Cu2O (space group Pn-3m), N-Cl pair (N_O–Cl_O), charge 0, atom: Cl with 4 Cu at 2.14 to 2.80 Å, part of the defect by r2SCAN ΔSCF (remark: such values missed their lab check, which had only other elements) => core-level Cl 2p binding-energy shift (relative to Cl on O's site at charge +1) -1.39 eV, initial-state part of the Cl 2p shift (relative to Cl on O's site at charge +1) -1.41 eV, final-state (screening) part of the Cl 2p shift (relative to Cl on O's site at charge +1) 0.02 eV